Calculated properties

Calculations on Na6OBr4 [R-3c] with r²SCAN yield an atomic volume of 23.7 A^3/atom. With r2SCAN+rVV10, we obtain for monoclinic Tl2Bi2NpS6 [C2/m, no. 12] an electron band mass of 5.10 m_0. With r²SCAN, we obtain for orthorhombic Na2ReH9 [Pnma, no. 62] an average net Bader charge per Na atom of 0.88 e, an average net Bader charge per Re atom of 1.20 e and an average net Bader charge per H atom of -0.33 e. Calculations on tetragonal ordered Zr0.5Ti2.5Mn2 [P4/mmm, no. 123] with r²SCAN yield a Zr-site Vzz of -6.94 ×10²¹ V/m², a zirconium electric field gradient (EFG) asymmetry parameter of 0.00, an absolute value of eQV_zz/h at the zirconium nucleus of 29.5 MHz and a highest ν_NQR(Zr) of 8.86 MHz. Calculations on Co2PdZn8 [Immm] with r²SCAN yield an average net Bader charge per Co atom of -0.21 e, an average net Bader charge per Pd atom of -0.71 e and an average net Bader charge per Zn atom of 0.14 e. Calculations on cubic CeZn [Pm-3m, no. 221] with r²SCAN yield a shortest Ce–Zn distance of 3.19 Å. Calculations on orthorhombic Cs2Nb4O11 [Imma, no. 74] with r²SCAN yield an electron band mass of 3.30 m_0. With r²SCAN, we obtain for rhombohedral La6TaO12 [R-3, no. 148] a density ρ of 6.56 g/cm^3. Calculations on monoclinic TaCoIr [C2/m, no. 12] with r²SCAN yield an unsigned on-site spin magnetic moment (Co, w/ SOC) of 1.67 μB and a net spin moment μS from a spin-orbit calculation of 1.43 μB per formula unit. With r2SCAN+rVV10, we obtain for triclinic C3H12NNaO8P2 [P-1, no. 2] an absolute value of eQV_zz/h at the nitrogen nucleus of 1.12 MHz and a highest ν_NQR(N) of 0.995 MHz. With r²SCAN, we obtain for SrMgB2O5 [P21/c] a mh* (∥ b) of 2.4 m_0 and a hole mass parallel to the c-axis of 9.4 m_0. With r²SCAN, we obtain for cubic Laves phase NdPt2 a minimum Pt–Pt interatomic distance of 2.74 Å and a shortest Nd–Pt distance of 3.22 Å.